Simulation summary

formula; symmetry; system; functional; result
HfZr4C4N(1 1 0); I4/mmm; 4.6 Å thin film; DFT (r2SCAN); work function 2.69 eV
HgTlCl; P4/nmm; (100) surface, 8.7 Å film; hybrid DFT (HSE06); electron affinity 3.42 eV
ZrIrAs; P31m; neutral As vacancy (next to 6 Ir and 3 Zr), 27-atom cell, from the pure elements; MACE-MPA-0 (machine-learned potential); defect formation energy 0.24 eV
Ge4SeTe3; Pm; Sb substituting for Se, 1 in 4; hybrid DFT (HSE06); "calculated widest gap near the Fermi level 0.445 eV; calculated gap between filled and empty levels 0.000 eV"